First-principles data

Crystal, Case, Method, Remark, Length of the new Cl-Hf bond in the product [Å]
"fluorinated monoclinic HfO2(-111), with 18.3 F per nm²", "ligand transfer F* + NbCl5 → Cl* + NbFCl4, which hands Cl to a top Hf atom (originally bonded to 5 F and 3 O), 1.31 nm² cell", r²SCAN+rVV10, "the product has a lower form; the starting site has a lower form; the surface is metastable, as it has a lower form", 2.52
amorphous HfF4, "ligand transfer F* + HCl → Cl* + HF, which hands Cl to a top Hf atom (originally bonded to 6 F), 1.39 nm² cell", r²SCAN+rVV10, one site of one small amorphous model, 2.32